{"formula": "Ga2PtIrLa", "sg": "Cmme, no. 67", "case": "Zn at the Ga position (Zn_Ga) (5-fold site), site fraction 1/12", "xc": "GGA-PBEsol", "unit-cell parameter a [Å]": 6.097, "unit cell dimension b [Å]": 6.116, "lattice constant c [Å]": 10.08, "average of the 5 shortest interatomic distances from the doping site [Å]": 2.512, "volume change per atom [%]": 0.040}
{"formula": "Ga8Al4As2BiSb9", "sg": "P3m1, no. 156", "case": "pair arrangement: intermediate", "xc": "r²SCAN", "unit-cell parameter a [Å]": 8.626, "lattice constant c [Å]": 21.08, "d_min(Bi–Bi) [Å]": 6.138}